Simulation summary

At the hybrid DFT (HSE06) level, ordered Sn0.5Si0.5N (Ima2, No. 46) shows a calculated band gap of 1.19 eV.

At the MS0 level, CaYSe2 (P63/mmc) shows a volume of 25.3 Å³ per atom.

According to DFT-PBEsol, Na2FeC5N6H4O3 (Pnnm, No. 58) (-3% (001) biaxial strain) has an electron effective mass of 8.86 electron masses.

At the DFT-PBEsol level, Ni4CuAl3 (P4/mmm) (on the lattice of Ni4AuAl3) shows a density of states within about 0.2 eV of the Fermi level of 0.579 states/eV per atom.